Calculated properties

AsFO in Cc
functional: rVV10
effective mass of electrons: 0.75 m0

Al2LaO6Sc in R32
functional: PBEsol
effective mass of electrons: 2.05 m0